Calculated properties

At the r²SCAN level, Sr1 Te1 (space group P6₃/mmc, #194) (-2.4% strain applied along the [11-20] axis) shows a mean transverse strain of 0.623 %.
According to r²SCAN, AlN (space group P42/mnm) (-3% uniaxial strain along [110]) has a mean transverse strain of 0.606 %.
At the r²SCAN level, Cu2 Ge1 Mg1 Se4 (space group I-42m, #121) (+1.5% strain applied along the [001] axis) shows a mean transverse strain of -0.549 %.
At the r²SCAN level, Al2 Ga1 N3 (space group I-4m2, #119) (-3% strain applied along the [001] axis) shows a mean transverse strain of 1.082 %.
According to r²SCAN, Cu1 La1 O3 (space group R-3c, #167) (-1.2% strain applied along the [0001] axis) has a mean transverse strain of 0.392 %.
According to r2SCAN+D3(BJ), Pt2 Se4 Te2 Ti1 (space group P-3m1, #164) (-1% strain applied along the [11-20] axis) has a mean transverse strain of 0.387 %.
According to r2SCAN+D3(BJ), CdI2-type NiO₂ (-0.75% strain applied along the [1-100] axis) has a mean transverse strain of 0.211 %.
At the r²SCAN level, Cd1 Rh5 (space group P4/mmm, #123) (-1.2% strain applied along the [110] axis) shows a mean transverse strain of 0.403 %.
According to r²SCAN, Pb1 Si1 Sn2 (space group I-42d, #122) (-2% strain applied along the [110] axis) has a mean transverse strain of 0.498 %.
According to r²SCAN, In2GaAl2N5 (space group R3m) (-1% uniaxial strain along [1-100]) has a mean transverse strain of 0.268 %.
According to r²SCAN, Ga1 In1 N4 Sc2 (space group P3m1, #156) (-0.8% strain applied along the [0001] axis) has a mean transverse strain of 0.266 %.
At the HSE06 level, C3 Ca3 Se1 (space group P-6m2, #187) (-1.5% strain applied along the [0001] axis) shows a mean transverse strain of 0.174 %.
According to HSE06, Pb5CdS5Se (space group P3m1) (+1% uniaxial strain along [0001]) has a mean transverse strain of -0.328 %.
According to HSE06, C1 F2 N2 Sr2 (space group P-3m1, #164) (+1% strain applied along the [1-100] axis) has a mean transverse strain of -0.276 %.
According to r²SCAN, Nb1 P2 Sb2 Ti3 (space group P3m1, #156) (-1.5% strain applied along the [0001] axis) has a mean transverse strain of 0.515 %.
According to r²SCAN, delafossite CuGaO₂ (space group R-3m, #166) (-0.8% strain applied along the [0001] axis) has a mean transverse strain of 0.249 %.
According to r²SCAN, TaP (space group I41md) (-2.4% uniaxial strain along [110]) has a mean transverse strain of 0.600 %.
According to HSE06, K3 Se1 Ta1 Te3 (space group R3m, #160) (+2.4% strain applied along the [1-100] axis) has a mean transverse strain of -1.209 %.
At the r²SCAN level, Cu2 Ni1 (space group P-3m1, #164) (+0.75% strain applied along the [11-20] axis) shows a mean transverse strain of -0.228 %.
According to r²SCAN, O1 Sc6 (space group P-31m, #162) (-3% strain applied along the [0001] axis) has a mean transverse strain of 0.643 %.
At the PBEsol level, LuAuGe (space group P63mc) (+1% uniaxial strain along [1-100]) shows a mean transverse strain of -0.359 %.
At the r²SCAN level, Ge2 Ni1 Pt1 Ti2 (space group R3m, #160) (+2% strain applied along the [0001] axis) shows a mean transverse strain of -0.521 %.
According to HSE06, Ba2 La1 O6 Ru1 (space group R-3, #148) (+2% strain applied along the [0001] axis) (remark: not the ground state) has a mean transverse strain of -0.689 %.
According to r²SCAN, Cd1 S1 (space group P4₂/mnm, #136) (-3.6% strain applied along the [110] axis) has a mean transverse strain of 1.155 %.